crystal & symmetry & case & functional & electron affinity (EA) [eV] \\
\hline
ZrSnS$_{4}$ & - & neutral antisite Sn on the Zr sublattice (Sn$_{Zr}$) in a sheet, supercell size: 36 atoms & optPBE-vdW & 5.7 \\
CuTeSeCl & P2$_{1}$/c & nanosheet, 3-layer & rVV10 & 4.7 \\
(010)-oriented ordered Ba$_{0.5}$Ca$_{1.5}$Ge surface & Pmc2$_{1}$ & 9.0 Å thick & HISS+SOC & 2.4 \\
(11$\bar{2}$0)-oriented ordered Cs$_{0.2}$Rb$_{0.8}$I surface & R$\bar{3}$m & 5.2 Å thick & PBEsol & 1.7 \\